Relaxed structures from a DFT study of Cu on In's site at the In core of the perfect 60° dislocation in InP (F-43m)

They can include metastable forms and reference structures, such as a clean host or a free molecule. Learned potentials proposed many of the starting structures, and made any amorphous part.

The defect in the dipole's cell (CuIn287P288, charge -2), relaxed in r2SCAN:
576
Lattice="19.6787 -20.5315 -0.9592 23.5939 20.5315 0.4259 0 0 16.707" pbc="T T T"
P 23.942 -3.838 -0.067
In 19.056 -2.971 -0.07
In 26.358 -2.973 -0.058
P 16.714 -3.878 0.039
P 21.715 -7.252 0.123
P 29.09 -7.186 0.132
In 24.122 -6.398 0.088
P 31.568 -3.572 0.08
P 21.502 -17.531 0.214
In 23.959 -16.656 0.205
P 24.131 -14.088 0.225
In 26.577 -13.253 0.228
P 26.641 -10.667 0.19
In 21.773 -9.814 0.201
In 29.076 -9.793 0.213
In 16.907 -6.418 0.209
In 31.517 -6.204 0.185
P 11.419 -0.627 0.238
In 16.753 -16.696 0.289
P 16.934 -14.135 0.346
In 19.326 -13.247 0.269
P 19.375 -10.687 0.264
In 14.618 -9.852 0.404
P 14.552 -7.319 0.412
In 34.18 -2.794 0.427
P 12.242 -10.717 0.542
In 12.062 -3.081 0.455
In 9.826 -6.615 0.646
P 42.129 -0.465 0.578
In 37.253 0.441 0.694
P 7.41 -7.329 0.771
P 9.803 -4.125 0.804
P 37.949 2.946 0.804
In 5.351 -2.93 0.934
P 34.709 -0.296 0.86
In 35.847 7.291 0.906
In 33.465 4.029 1.002
P 33.438 6.552 1.017
P 6.028 -0.442 1.143
In 1.299 0.468 1.103
P 31.157 3.039 1.142
In 31.017 10.683 1.113
In 8.561 0.388 1.165
P 9.207 2.902 1.194
In 28.664 7.358 1.184
P 28.617 9.884 1.213
In 11.792 3.613 1.276
P 11.771 6.26 1.253
P 26.316 6.415 1.307
In 14.187 7.219 1.317
P 14.207 9.833 1.253
P 21.485 9.815 1.343
In 16.644 10.683 1.322
In 23.885 10.694 1.311
P 16.725 13.262 1.323
P 23.948 13.252 1.349
In 26.342 14.155 1.303
P 16.86 2.959 1.44
In 26.479 3.863 1.374
P 19.116 6.393 1.38
In 21.524 7.252 1.371
In 19.17 14.101 1.365
P 19.399 16.658 1.429
P 26.539 16.706 1.398
In 21.85 17.547 1.439
P 14.924 -0.551 1.466
P 24.122 2.963 1.469
In 19.271 3.827 1.47
In 17.268 0.407 1.627
P 22.169 -0.459 1.711
P 29.544 -0.339 1.693
In 24.54 0.426 1.696
P 20.287 -3.846 2.039
In 22.672 -2.984 1.996
P 27.692 -3.784 2.06
In 15.503 -3.002 2.109
In 30.13 -2.835 2.103
P 25.38 -7.235 2.187
In 20.489 -6.397 2.205
In 27.805 -6.358 2.204
In 20.332 -16.662 2.307
P 20.516 -14.101 2.349
In 22.931 -13.23 2.314
P 22.99 -10.663 2.29
P 30.278 -10.716 2.314
In 25.413 -9.808 2.271
P 18.111 -7.275 2.297
P 32.732 -7.149 2.297
P 17.918 -17.571 2.355
In 15.783 -13.248 2.445
In 18.182 -9.825 2.356
In 35.205 -6.36 2.445
P 15.803 -10.703 2.479
In 13.362 -6.479 2.514
P 13.223 -3.956 2.522
P 35.396 -3.796 2.484
In 31.728 0.848 2.504
In 11.048 -9.911 2.646
In 37.902 -2.981 2.562
P 11.015 -7.4 2.716
P 38.552 -0.48 2.671
In 40.984 0.43 2.661
Cu 34.349 0.744 2.831
In 6.284 -6.44 2.878
In 8.773 -3.172 2.921
In 36.845 3.893 2.903
P 6.371 -3.903 3.004
P 34.513 2.998 3.02
P 36.997 6.432 2.979
In 32.258 7.369 3.115
P 2.431 -0.421 3.192
In 4.901 0.467 3.227
In 29.969 4.039 3.168
P 29.865 6.557 3.248
P 32.218 9.888 3.185
P 9.52 -0.728 3.285
P 5.469 2.997 3.251
In 7.981 3.801 3.277
P 8.101 6.387 3.28
In 10.567 7.197 3.328
In 27.447 10.726 3.317
In 13.005 10.765 3.326
In 13.556 0.261 3.429
P 13.137 2.845 3.387
P 27.684 2.989 3.446
P 15.451 6.375 3.422
In 25.124 7.276 3.398
P 17.86 9.815 3.417
P 25.068 9.83 3.392
In 20.282 10.672 3.432
P 27.479 13.267 3.379
In 22.776 14.118 3.446
In 15.555 3.787 3.497
In 22.911 3.839 3.544
P 22.74 6.396 3.461
In 17.876 7.24 3.459
P 20.36 13.237 3.453
P 23.003 16.675 3.523
In 25.421 17.595 3.497
P 20.524 2.971 3.577
In 28.138 0.448 3.686
P 18.55 -0.452 3.759
P 25.785 -0.462 3.802
In 20.929 0.427 3.769
P 23.94 -3.84 4.11
In 19.057 -2.97 4.107
In 26.357 -2.977 4.112
P 16.715 -3.876 4.216
P 31.609 -3.534 4.238
P 21.715 -7.252 4.299
P 29.102 -7.173 4.307
In 24.122 -6.399 4.263
P 21.503 -17.531 4.39
In 16.77 -16.689 4.45
In 23.96 -16.655 4.382
P 24.133 -14.086 4.401
In 19.332 -13.243 4.443
In 26.58 -13.249 4.404
P 19.377 -10.684 4.44
P 26.645 -10.662 4.365
In 21.775 -9.813 4.377
In 29.081 -9.783 4.388
In 16.909 -6.416 4.385
In 31.53 -6.173 4.356
P 11.418 -0.627 4.414
P 16.943 -14.131 4.519
In 14.621 -9.848 4.579
P 14.554 -7.315 4.589
In 12.061 -3.081 4.632
In 34.272 -2.763 4.553
P 12.244 -10.706 4.72
P 35.016 -0.317 4.705
In 9.825 -6.615 4.823
P 42.114 -0.455 4.756
In 37.448 0.399 4.784
P 7.409 -7.329 4.949
P 37.987 2.937 4.947
P 9.802 -4.125 4.981
In 5.351 -2.93 5.111
In 33.465 4.046 5.078
In 35.847 7.305 5.074
P 33.44 6.566 5.184
P 6.03 -0.442 5.32
In 8.563 0.389 5.342
In 1.292 0.468 5.283
P 31.073 3.275 5.296
In 31.017 10.683 5.29
P 9.208 2.903 5.371
P 11.772 6.261 5.429
In 28.673 7.341 5.358
P 14.208 9.834 5.429
P 28.619 9.873 5.391
In 31.563 0.779 5.524
In 11.793 3.614 5.453
In 26.483 3.863 5.514
P 26.319 6.415 5.48
In 14.188 7.22 5.494
In 21.525 7.252 5.546
P 21.486 9.815 5.52
In 16.645 10.687 5.5
In 23.886 10.693 5.487
P 16.722 13.267 5.5
P 23.949 13.252 5.526
In 19.167 14.106 5.545
In 26.342 14.157 5.479
P 14.923 -0.551 5.643
P 16.86 2.959 5.617
P 24.126 2.963 5.641
In 19.271 3.826 5.646
P 19.117 6.392 5.557
P 19.395 16.665 5.612
P 26.539 16.707 5.575
In 21.846 17.555 5.618
P 29.346 -0.392 5.843
In 17.267 0.407 5.803
P 22.185 -0.454 5.889
In 24.563 0.428 5.868
P 20.288 -3.843 6.216
P 27.693 -3.79 6.233
In 22.673 -2.981 6.172
In 30.137 -2.842 6.243
In 15.503 -3.002 6.286
In 25.413 -9.809 6.446
P 25.38 -7.237 6.363
In 20.491 -6.395 6.381
In 27.804 -6.361 6.375
P 17.923 -17.566 6.528
In 20.337 -16.66 6.484
P 20.518 -14.099 6.525
In 22.933 -13.229 6.49
P 22.991 -10.662 6.466
P 30.278 -10.714 6.489
In 18.185 -9.823 6.532
P 18.112 -7.274 6.473
P 32.732 -7.146 6.468
In 15.789 -13.245 6.616
In 35.202 -6.357 6.623
P 15.805 -10.7 6.655
In 13.362 -6.478 6.69
P 13.223 -3.956 6.699
P 35.389 -3.787 6.665
In 37.896 -2.977 6.746
In 11.046 -9.91 6.823
In 33.987 0.632 6.84
P 11.015 -7.399 6.894
P 38.566 -0.479 6.883
In 41 0.434 6.865
In 36.91 3.892 7.039
In 6.283 -6.438 7.055
In 8.772 -3.172 7.098
P 37.003 6.432 7.142
P 6.37 -3.902 7.182
P 34.526 3.125 7.172
In 32.255 7.364 7.285
P 2.431 -0.421 7.37
In 4.9 0.467 7.403
P 5.469 2.998 7.428
In 29.923 4.047 7.391
P 32.218 9.884 7.361
P 9.519 -0.727 7.464
In 7.981 3.802 7.454
P 8.101 6.388 7.457
P 29.86 6.566 7.45
In 10.567 7.198 7.504
In 27.446 10.729 7.489
In 13.005 10.766 7.5
In 13.557 0.262 7.607
P 13.137 2.846 7.564
P 27.644 3.02 7.635
P 15.452 6.375 7.598
P 22.74 6.396 7.637
In 17.878 7.24 7.636
In 25.124 7.274 7.571
P 17.862 9.815 7.593
P 25.069 9.829 7.569
In 20.283 10.672 7.609
P 20.361 13.237 7.63
P 27.478 13.269 7.554
In 22.777 14.119 7.622
In 15.556 3.787 7.674
In 22.912 3.839 7.716
P 23.003 16.676 7.698
In 25.422 17.594 7.676
P 20.525 2.971 7.752
P 18.551 -0.452 7.933
In 20.929 0.426 7.94
In 28.139 0.514 7.885
P 25.799 -0.451 7.994
P 23.945 -3.836 8.285
In 19.057 -2.97 8.283
In 26.361 -2.97 8.281
In 24.124 -6.397 8.439
P 16.715 -3.877 8.393
P 31.579 -3.553 8.418
P 26.643 -10.664 8.542
P 21.717 -7.25 8.476
P 29.095 -7.18 8.483
In 31.523 -6.198 8.531
P 21.506 -17.529 8.568
In 16.783 -16.687 8.624
In 23.962 -16.655 8.559
P 24.133 -14.086 8.578
In 26.58 -13.251 8.581
In 19.334 -13.242 8.619
P 19.378 -10.683 8.617
In 21.776 -9.812 8.553
In 29.08 -9.79 8.564
In 16.908 -6.417 8.561
P 11.418 -0.626 8.592
P 16.942 -14.128 8.695
In 34.208 -2.859 8.745
In 14.62 -9.85 8.754
P 14.553 -7.317 8.765
In 12.062 -3.08 8.809
P 12.244 -10.715 8.893
P 42.133 -0.461 8.946
In 9.826 -6.614 9
P 34.928 -0.368 8.985
In 37.413 0.435 8.952
P 7.411 -7.328 9.124
P 37.982 2.955 9.124
P 9.803 -4.124 9.158
In 35.853 7.295 9.243
In 5.349 -2.93 9.29
In 33.457 4.052 9.278
P 33.439 6.566 9.36
P 6.023 -0.441 9.501
In 8.558 0.388 9.52
In 1.304 0.469 9.466
P 9.206 2.903 9.548
P 31.086 3.221 9.474
In 28.658 7.368 9.54
In 31.018 10.685 9.464
In 11.791 3.613 9.629
P 11.771 6.261 9.605
P 14.207 9.834 9.604
P 28.615 9.893 9.572
In 26.456 3.875 9.718
P 19.119 6.393 9.735
P 26.313 6.424 9.664
In 14.188 7.219 9.669
In 21.527 7.252 9.725
P 21.487 9.815 9.698
In 16.645 10.684 9.675
In 23.888 10.693 9.665
P 16.723 13.264 9.674
P 23.948 13.252 9.704
In 19.169 14.102 9.722
In 26.342 14.153 9.658
P 14.926 -0.551 9.819
P 16.863 2.96 9.794
P 24.11 2.962 9.823
In 19.275 3.827 9.824
P 19.397 16.661 9.789
P 26.537 16.705 9.754
In 21.85 17.551 9.795
P 29.322 -0.414 10.045
In 17.271 0.408 9.98
In 24.544 0.427 10.042
P 22.173 -0.458 10.065
In 22.673 -2.984 10.348
P 20.288 -3.845 10.392
P 27.687 -3.793 10.411
In 30.135 -2.88 10.45
In 31.412 0.881 10.365
P 25.378 -7.238 10.54
In 15.503 -3.002 10.463
P 22.99 -10.663 10.643
In 25.413 -9.811 10.623
P 18.111 -7.273 10.65
P 32.73 -7.152 10.647
In 20.49 -6.396 10.558
In 27.803 -6.368 10.554
P 17.92 -17.568 10.706
In 20.336 -16.66 10.661
P 20.516 -14.1 10.702
In 22.932 -13.23 10.667
P 30.277 -10.717 10.666
In 18.186 -9.822 10.709
In 15.795 -13.24 10.795
P 15.805 -10.697 10.832
In 35.203 -6.372 10.8
P 35.387 -3.797 10.847
In 13.362 -6.479 10.867
P 13.223 -3.956 10.875
In 37.901 -2.982 10.921
In 11.049 -9.912 10.999
P 38.532 -0.472 11.042
In 40.983 0.433 11.03
P 11.016 -7.401 11.07
In 6.285 -6.441 11.232
In 34.034 0.678 11.169
In 36.937 3.912 11.231
In 8.773 -3.172 11.275
P 37.005 6.445 11.323
P 6.371 -3.904 11.357
P 34.546 3.163 11.365
In 32.26 7.37 11.465
P 32.219 9.887 11.537
P 9.52 -0.728 11.638
P 2.423 -0.419 11.56
In 4.895 0.467 11.587
P 5.466 2.997 11.608
In 7.979 3.8 11.632
In 29.917 4.074 11.567
P 8.1 6.386 11.634
P 29.86 6.581 11.62
P 13.137 2.845 11.74
In 10.566 7.195 11.681
P 25.069 9.829 11.749
In 27.448 10.725 11.68
In 13.005 10.759 11.677
P 27.48 13.265 11.735
In 13.558 0.261 11.782
P 27.649 3.014 11.813
In 15.556 3.787 11.849
P 15.452 6.375 11.774
P 22.74 6.395 11.818
In 17.876 7.241 11.813
In 25.123 7.276 11.759
P 17.86 9.817 11.771
In 20.282 10.674 11.787
P 20.359 13.239 11.811
In 22.775 14.12 11.801
P 20.526 2.97 11.933
In 22.912 3.838 11.906
P 22.999 16.677 11.88
In 25.418 17.596 11.853
P 18.553 -0.452 12.113
In 20.932 0.426 12.125
In 28.084 0.497 12.102
P 25.761 -0.468 12.174
P 23.939 -3.842 12.463
In 19.057 -2.97 12.46
In 26.356 -2.983 12.466
In 24.12 -6.401 12.617
P 16.715 -3.877 12.569
P 31.58 -3.562 12.609
P 21.493 -17.532 12.749
In 23.953 -16.657 12.738
P 26.641 -10.666 12.72
In 21.775 -9.814 12.73
In 29.078 -9.793 12.742
P 21.714 -7.253 12.653
P 29.092 -7.183 12.662
In 16.909 -6.417 12.739
In 31.522 -6.21 12.714
In 16.788 -16.686 12.808
P 24.129 -14.089 12.756
In 26.576 -13.253 12.758
In 19.334 -13.242 12.797
P 19.377 -10.684 12.794
P 11.419 -0.628 12.767
P 16.942 -14.127 12.874
In 14.62 -9.85 12.933
P 14.553 -7.317 12.942
In 34.213 -2.882 12.938
In 12.062 -3.081 12.985
P 12.243 -10.714 13.072
P 42.081 -0.448 13.138
In 9.826 -6.617 13.177
P 34.991 -0.409 13.221
In 37.452 0.43 13.155
P 7.41 -7.332 13.302
P 9.803 -4.127 13.334
P 37.989 2.956 13.31
In 35.852 7.296 13.43
In 5.352 -2.93 13.465
In 33.445 4.059 13.483
P 33.435 6.572 13.541
In 1.271 0.468 13.649
P 31.078 3.211 13.636
In 31.018 10.679 13.645
P 6.032 -0.443 13.674
In 8.564 0.388 13.695
P 9.208 2.903 13.724
In 28.673 7.337 13.742
In 11.793 3.613 13.806
P 11.772 6.26 13.782
P 26.318 6.417 13.845
In 14.189 7.219 13.846
P 14.208 9.833 13.782
P 28.621 9.869 13.755
In 23.884 10.693 13.842
In 26.342 14.157 13.833
In 26.482 3.868 13.917
P 19.116 6.391 13.91
In 21.523 7.251 13.901
P 21.485 9.814 13.873
In 16.644 10.689 13.854
P 16.718 13.272 13.859
P 23.95 13.251 13.879
In 19.165 14.11 13.901
P 26.54 16.707 13.927
P 14.923 -0.553 13.996
P 16.859 2.959 13.97
P 24.127 2.962 14.007
In 19.27 3.826 14.001
P 19.385 16.673 13.976
In 21.841 17.557 13.975
P 29.314 -0.423 14.224
In 17.267 0.407 14.156
In 24.559 0.429 14.248
P 22.182 -0.454 14.25
In 22.673 -2.982 14.527
In 31.432 0.844 14.478
P 20.288 -3.844 14.569
P 27.682 -3.799 14.592
In 15.502 -3.003 14.639
In 30.13 -2.885 14.642
P 25.375 -7.241 14.718
In 20.49 -6.396 14.735
In 27.799 -6.372 14.734
In 20.323 -16.664 14.845
In 22.928 -13.233 14.845
P 22.987 -10.666 14.82
P 30.277 -10.718 14.844
In 25.41 -9.814 14.801
P 18.112 -7.274 14.827
P 32.729 -7.155 14.829
P 17.903 -17.573 14.897
P 20.511 -14.103 14.881
In 18.185 -9.823 14.887
In 15.792 -13.241 14.975
P 15.805 -10.698 15.01
In 13.361 -6.48 15.044
In 35.198 -6.359 14.99
P 13.223 -3.958 15.052
P 35.369 -3.783 15.058
In 37.881 -2.97 15.109
In 11.047 -9.915 15.178
P 11.015 -7.403 15.247
In 40.93 0.432 15.242
P 38.458 -0.452 15.299
In 6.284 -6.44 15.408
In 34.017 0.675 15.364
In 36.929 3.906 15.421
P 6.372 -3.903 15.534
In 8.773 -3.172 15.451
P 34.54 3.162 15.55
P 37.004 6.441 15.504
P 2.432 -0.423 15.72
In 32.26 7.36 15.657
P 32.217 9.88 15.717
P 9.521 -0.728 15.816
In 4.901 0.466 15.755
P 5.468 2.997 15.782
In 7.98 3.8 15.807
In 29.981 3.995 15.811
P 8.1 6.386 15.811
P 29.878 6.522 15.813
In 27.444 10.732 15.846
P 13.137 2.845 15.917
In 10.566 7.195 15.858
In 25.12 7.276 15.934
P 17.86 9.815 15.946
P 25.068 9.83 15.924
In 13.005 10.758 15.855
P 27.478 13.271 15.908
In 13.557 0.261 15.96
P 27.678 2.994 16.003
In 15.555 3.787 16.027
P 15.451 6.374 15.952
P 22.737 6.396 15.992
In 17.876 7.239 15.989
In 20.282 10.671 15.961
P 20.362 13.235 15.981
In 22.777 14.117 15.974
P 23.004 16.673 16.049
In 25.422 17.593 16.028
P 20.523 2.97 16.107
In 22.91 3.84 16.079
P 18.546 -0.454 16.287
In 20.923 0.426 16.298
In 28.168 0.48 16.346
P 25.81 -0.452 16.366
